At the PBEsol level, a neutral O interstitial (O_i) in InGaAl2O6 [No. 146] (40-atom host supercell) shows a computed widest gap near the Fermi level of 2.689 eV and a computed gap between filled and empty levels of 2.689 eV. According to HSE06@PBE, a neutral vacant O site (Va_O) (next to 2 Zr) in Ba2HfZrO6 [No. 123] (30-atom host supercell) has a computed widest gap near the Fermi level of 3.686 eV and a computed gap between filled and empty levels of 1.189 eV. According to HSE06@PBE, a neutral Si antisite on the S site (Si_S) in tetragonal silicon disulfide (24-atom host supercell) (remark: doubtful) has a computed widest gap near the Fermi level of 1.373 eV. According to PBEsol, substitutional Sn on the Al site (Sn_Al) in rhombohedral BiAlO3 [No. 161] (25% Sn substitution) has a computed widest gap near the Fermi level of 2.655 eV and a computed gap between filled and empty levels of 0.000 eV. At the r2SCAN+rVV10 level, a neutral Cd vacancy (site 4 of 7) in Cd7S5Se2 [R3m] (42-atom cell) (remark: doubtful: the moment doesn't fit the electron count, so bands are partly filled on this k-mesh) shows a computed widest gap near the Fermi level of 0.956 eV and a computed gap between filled and empty levels of 0.000 eV. At the PBEsol level, YAl3N4 [No. 12] shows a computed widest gap near the Fermi level of 1.743 eV and a computed gap between filled and empty levels of 1.743 eV. According to r2SCAN, ThTe2I2 [No. 12] has a computed widest gap near the Fermi level of 1.047 eV and a computed gap between filled and empty levels of 1.047 eV. According to HSE06, a neutral Te-on-Se antisite in Cd3Hg3Se2STe3 [Cm] (36-atom cell) has a computed widest gap near the Fermi level of 0.279 eV and a computed gap between filled and empty levels of 0.279 eV.